[DD-PBE0 on HSE06 geometries] hafnium oxide [Pca2_1], Mg atom occupying a Hf lattice site next to a Si atom occupying a Hf lattice site, charge -3, spin 1/2, about C1 symmetry, nucleus: Si with 3 O at 1.67 to 1.70 Å, part of the defect and with the most spin (remark: the electron may be partly the host's own): net spin on the atom (in its Voronoi cell) = 0.603 electrons